Calculated properties

LAK on r2SCAN geometries gives an O atom (bonded to 2 In and 1 Ga; 3.25 Å from the defect) at an O vacancy holding two H (charge +2; as one H on metal and a hydroxyl; the missing O was bonded to 2 In and 2 Zn; nearest metals Zn at 1.7 Å, Zn at 1.9 Å, In at 2.9 Å, In at 3.4 Å and Ga at 3.5 Å) in amorphous InGaZnO₄ generated with a cooling rate of 270 K/ps (remark: such values missed their lab check; a learned potential made the glass; includes a lasting rearrangement of the glass) a ¹⁷O quadrupolar coupling constant C_Q of 4.41 MHz.
r2SCAN on r2SCAN+rVV10 geometries predicts that a surface O atom (bonded to Si; accepting an H bond from N, accepting an H bond from O; 0.5 Å below the adsorbate-free surface's top heavy atom) beside reacted Hf(NEtMe)4 (turned into C12H34HfN4 (with H2 from the slab, on O)) on α-cristobalite SiO₂(101) with 4.9 Q³ silanols/nm² (at a coverage of 0.61/nm²) (remark: other products may be lower) has an O Bader charge (ground state) of -1.54 e and a q_Bader(O) with the core hole (hole charge included) of -0.86 e.